Crystal; Symmetry; System; Theory; Result
Sn4Se5; I4/m; -; r2SCAN; "lattice constant a 9.205 Å; lattice constant c 5.852 Å; density 5.824 g/cm³; mean distance to the nearest neighbour 2.807 Å; shortest distance from Sn to its first shell of neighbours 2.803 Å; longest distance from Sn to its first shell of neighbours 3.000 Å"
Ca2TiRh3; R-3m; +1.2% biaxial strain in the (11-20) plane; r2SCAN; "lattice constant a 5.737 Å; lattice constant c 11.82 Å; density 6.529 g/cm³; mean distance to the nearest neighbour 2.693 Å; shortest distance from Rh to its first shell of neighbours 2.562 Å; longest distance from Rh to its first shell of neighbours 3.238 Å"
TlFeF6; R-3; -; r2SCAN; "lattice constant a 5.145 Å; density 5.655 g/cm³; mean distance to the nearest neighbour 1.961 Å"
Ga2Al2N3P; Cm; -2% strain applied along the [001] axis; r2SCAN; "lattice constant a 12.26 Å; lattice constant b 3.339 Å; lattice constant c 5.623 Å; density 4.306 g/cm³; mean distance to the nearest neighbour 1.974 Å; shortest distance from N to its first shell of neighbours 1.919 Å"